| Crystal | Space group | Case | Functional | Remark | Result |
|---|---|---|---|---|---|
| Rh(acac)(CO)₂ surface species (acac = 2,4-pentanedionate) on (100)-oriented Rh | - | acac: acetylacetonate | optB88-vdW//rev-vdW-DF2 | the same calculation in rev-vdW-DF2 missed its lab check | adsorption energy (negative if bound) -4.00 eV; formation energy (against Rh(s), CH4(g), H2O(g) and H2(g)) 5.35 eV |
| otherwise H-covered Ge(001) with a (2×1) reconstruction | - | reaction Ga(C2H5)2* → GaH(C2H5)* + C2H4(g) (β-hydride elimination; the group's β H atom goes to the Ga atom that bore the alkyl) at the two atoms of one dimer (Ge-Ga(C2H5)2 and Ge-H), A = 2.56 nm² per surface cell | RPBE//r2SCAN+rVV10 | not checked against measurements | activation barrier 1.41 eV; reverse barrier (from the adsorbed products) 0.44 eV; overall barrier (largest rise from any state to a later one, desorption included) 1.41 eV |
| tetragonal magnesium difluoride | P4₂/mnm | rutile structure, uniaxial tensile stress along [001] | r²SCAN | past the first instability in r2SCAN | volume change (at 20% tensile strain) 9.6 %; volume change (at 22.5% tensile strain) 11.1 %; volume change (at 25% tensile strain) 12.5 %; volume change (at 27.5% tensile strain) 14.0 %; volume change (at 30% tensile strain) 15.5 %; volume change (at 32.5% tensile strain) 17.3 % |
| near-interface V_O, amorphous HfO₂ on 1L MoS₂ | - | molecular O₂ reference state, Fermi level at E_v of the MoS₂ monolayer, site bonded to 3 Hf lying 1.6 Å into amorphous HfO₂ from interface 2 | HSE06+D3(BJ) | one site in one model; the defect moves or rebonds away from this site; not converged with the cell's size; a lower structure may be missing; not checked against measurements | formation energy (charge +2) -1.31 eV |
| hexagonal lanthanum sesquioxide | P-3m1 | Al dopant on a La site neighboring an Y dopant on a La site (Al_La–Y_La), charge +1, spin 1/2, about C1 symmetry, nucleus: Y with 7 O at 2.25 to 2.61 Å, part of the defect, 2.47 Å from the atom with the most spin | HSE | a lower, rearranged state exists | net spin on the atom (in its Voronoi cell) -0.009 electrons; net s spin on the atom (in its PAW sphere) -0.002 electrons; net p spin on the atom (in its PAW sphere) -0.005 electrons; net d spin on the atom (in its PAW sphere) -0.009 electrons |
| amorphous In-Ga oxide (In:Ga = 2:1) | - | O atom (bonded to 2 In and 1 Ga; to 2 In and 2 Ga without the defect; 3.40 Å from the defect) at interstitial H (charge -1; as a hydroxyl; nearest metals In at 2.8 Å, In at 2.9 Å, Ga at 2.9 Å, In at 3.0 Å and In at 3.1 Å) | HSE06 on r2SCAN geometries | such values missed their lab check; a learned potential made the glass; metals trap two of the electrons, and in HSE06 such forms are almost never as stable as charge +1; includes a lasting rearrangement of the glass; the sign means little, as η is near 1 | quadrupole coupling C_Q of ¹⁷O -4.85 MHz |
| indium gallium oxide (amorphous, 3 In per 1 Ga) | - | In atom (bonded to 5 O; 2.85 Å from the defect) at interstitial H (charge -1; as H on metal; nearest metals In at 1.8 Å, In at 2.1 Å, In at 2.8 Å, In at 2.9 Å and In at 3.5 Å) | HSE06 on r2SCAN geometries | such values missed their lab check, which had only other elements; a learned potential made the glass; usually not the lowest form at this charge | quadrupole coupling C_Q of ¹¹⁵In 188 MHz |
| indium zinc oxide (amorphous, 1 In per 3 Zn) | - | O atom (bonded to 1 In and 3 Zn; 2.94 Å from the defect) at an O vacancy holding two H (charge +2; as one H on metal and a hydroxyl; the missing O was bonded to 4 Zn; nearest metals Zn at 1.9 Å, Zn at 1.9 Å, Zn at 2.1 Å, Zn at 3.2 Å and Zn at 3.4 Å) | LAK on r2SCAN geometries | such values missed their lab check; a learned potential made the glass | quadrupole coupling C_Q of ¹⁷O 2.93 MHz |
| alpha-gallium mononitride | - | Mn dopant on a Ga site neighboring a Si dopant on a Ga site (Mn_Ga–Si_Ga), charge 0, Cs symmetry, local vibrational mode: the 3rd highest of 8, mainly a stretch of N-Si | r²SCAN | may lie within the host's longitudinal optical band | isotope shift of the harmonic wavenumber (³⁰Si in place of ²⁸Si at the defect's Si) -3.3 cm-1; isotope shift of the harmonic wavenumber (¹⁵N in place of ¹⁴N at an N 1.78 Å from the defect's Si) -14.2 cm-1 |
| added Ir atom in a-ZrSiO₄ | - | q = +1, mean over supercells | HSE06 on r2SCAN geometries | not checked against measurements; a learned potential made the glass | barrier to migrate 10 Å from its lowest site 2.45 eV |
| hexagonal zirconium boride | P6/mmm | Geᵢ migration | RPBE on r2SCAN geometries | not checked against measurements; may not be converged with the cell's size | solution energy at the highest saddle (against bulk Ge) 13.07 eV |
| cubic ruthenium monosilicide | Pm-3m | vacancy-assisted K migration, substituting for Ru, as a complex with a vacant Ru site | optB86b-vdW on r2SCAN geometries | not checked against measurements; may not be converged with the cell's size | solute-vacancy binding energy (positive if they attract) 0.35 eV |
| cubic tantalum(IV) carbide | Fm-3m | isolated 0.67 nm thick (100) slab, 3-monolayer film, J ∥ [011], 300 K | PBEsol + non-self-consistent spin-orbit coupling on rescaled r2SCAN geometries | not checked against measurements | ballistic conductance per width (Fermi level shifted by -0.2 eV) 6.96 G₀/nm; ballistic conductance per width (Fermi level shifted by -0.1 eV) 8.00 G₀/nm; ballistic conductance per width (Fermi level shifted by +0.1 eV) 8.72 G₀/nm; ballistic conductance per width (Fermi level shifted by +0.2 eV) 8.96 G₀/nm |
| freestanding (001)-oriented monoclinic Hf₀.₅Zr₀.₅O₂ (P21/c) thin film with a thickness of 6 cation layers | - | Hf and Zr in alternate planes, 2×1 cell, bare, doped with 1 La for Hf and 1 interstitial H per 53 Å² cell, dopants in the second cation layer at the face with the lower vacuum level before doping | r2SCAN on r2SCAN+rVV10 geometries | the same calculation in r2SCAN+rVV10 missed its lab check; includes a move of the H to the surface | segregation energy from the film's middle (negative if favorable) -0.193 eV per La |
| amorphous In-Ga-Zn oxide (In:Ga:Zn = 2:1:3) | - | O atom (neighbours Zn at 1.92 Å (which has 4 O), Zn at 2.01 Å (5 O), In at 2.03 Å (6 O), In at 2.54 Å (5 O)), defect-free, quenched sample 4, 1 eV broadening, energy scale calibrated to ZnO's measured peak | LAK with a full core hole on r2SCAN geometries | such values missed their lab check; a learned potential made the glass | onset of the O K-edge absorption (where the cross-section reaches 0.25 Mb) 531.46 eV; centroid of the O K-edge absorption (over 528 to 548 eV) 538.48 eV; peak energy of the O K-edge absorption (1st of 3 peaks) 533.3 eV; peak energy of the O K-edge absorption (2nd of 3 peaks) 537.1 eV; peak energy of the O K-edge absorption (3rd of 3 peaks) 542.5 eV |
| fluorinated rutile GeO2(110), with 5.6 terminal F and 5.6 bridging F per nm² | - | etch step *GeF2 + *O + HF(g) + H2O(g) → *GeF2-F + *O-H + H2O(g) (HF splitting its H-F bond over GeF2 and O, with H2O as the proton's relay), at a site with one Ge that starts bonded to O at 1.84, O at 1.84, O at 1.86, O at 1.86, F at 1.92 and F at 1.92 Å, 1.07 nm² cell | HSE06-D3(BJ)//r2SCAN+rVV10 | not checked against measurements; sensitive to the slab's thickness | co-adsorption energy of both molecules before reaction (negative if bound) -0.83 eV |
| short-circuited Ni/PbZr₀.₅Ti₀.₅O₃/Ni heterostructure (tetragonal P4mm film, all layers (001)-oriented) | - | 17 cation planes (monodomain), PbO termination, ordered alloy, fcc nickel electrodes strained to the film | RPBE on r2SCAN+rVV10 geometries | not checked against measurements; an interface reacted | out-of-plane electric field in the film (negative if it opposes the polarization) -0.5 MV/cm |
| indium zinc oxide (amorphous, 2 In per 1 Zn) | - | O atom (bonded to 3 In at 2.09 to 2.11 Å), quenched sample no. 4, free of defects | LAK on r2SCAN geometries | such values missed their lab check; a learned potential made the glass | quadrupole coupling C_Q of ¹⁷O 4.14 MHz |
| the aqueous reaction Si(NH2)(NHSiH3)3 + H3PO4 → NH3 + Si(NHSiH3)3(OP(O)(OH)2) | - | undissociated molecules at 1 mol/L in pure water, no explicit solvent | ωB97M-V/C-PCM//B3LYP-D4 | checked against only a few measurements | Gibbs energy of reaction at 25 °C -48.3 kJ/mol |
| the reaction SiH3CH3* → CH3* + SiH3* on Si-terminated tetragonal MoSi2(112) precovered with 19.4 Mo per nm² | - | 1.24 nm² cell | harmonic transition-state theory on rev-vdW-DF2 | this method missed its lab check on clean surfaces' barriers; the surface itself rearranges; the layer rearranges into a lower form than its reference; an adsorbed state may be short-lived | log10 of the backward rate constant in s⁻¹ (300 °C, per site at unit coverages) -2.4 |
| a regular Si-O bond near the interface of SiO2 on Si0.75Ge0.25(001) strained to Si | - | 0.8 Å into the amorphous SiO2 from interface 1, total charge 0, reaction: among the atoms of Si-O + HCl, a step that breaks Cl-H and forms Si-Cl and O-H | HSE | one path at one site in one model; not checked against measurements | energy of the initial state relative to the neutral site alone and HCl in the gas 0.82 eV; energy of the final state relative to the neutral site alone and HCl in the gas 2.00 eV |
| Si adatom on the C11b WSi₂(103) slab terminated by a plane of Si and W atoms | - | ideal truncation of the bulk crystal | r2SCAN + transition-state theory with r2SCAN vibrations | this method missed its lab check on pure metals' adatoms; this ideal face wouldn't be stable in equilibrium | log10 of the defect's own diffusion coefficient in cm²/s at 300 °C (along [010]) -6.9 |
| the second transition state in the aqueous cleavage of the Sc-O bond of Sc(OH)F(H2O)-OSc(OH)2(H2O) (a cluster model of Sc2O3) by H3PO4 | - | 3 further explicit waters, etchant at 1 mol/L, a path on which the metal first binds the new group; at this point: Sc-O forms | ωB97M-V/SMD//B3LYP-D4 | - | Sc-O Wiberg bond order (bond to the leaving group) 0.45; intrinsic atomic orbital charge on the central Sc 1.39 e; intrinsic atomic orbital charge on the leaving O -0.81 e; Sc-O Wiberg bond order (forming bond) 0.07 |
| cubic zirconium(III) nitride | Fm-3m | vacancy-assisted Y migration, substituting for Zr, as a complex with a vacant Zr site | optB86b-vdW on r2SCAN geometries | not checked against measurements | solute-vacancy binding energy (positive if they attract) 0.03 eV |